DFT results

At the DFT-PBE level, Ba2RbPCl2(11-20) (P-6m2, #187) (6.7 Å film) (remark: doubtful: it includes the strain energy of another functional's geometry) shows an E_surf of 0.44 J/m2.